Calculated properties

compound  case  theory  remark  zero-phonon line for hole capture in charge state 0 [eV]  reorganisation energy λ for hole capture by a centre of charge 0 [eV]  mean energy of the phonons coupled to hole capture by a centre of charge 0 [meV]  Huang–Rhys factor (lower bound) for hole capture in the 0 charge state  classical hole capture barrier (q = 0) [eV]  emission bandwidth at room temperature for hole capture by a center of charge 0 [eV]
2H-molybdenum diselenide  H at an interstitial site (Hᵢ)  r²SCAN+rVV10 with HSE06 band edges  not checked against measurements  1.06  0.14  26  5.4  1.51  0.21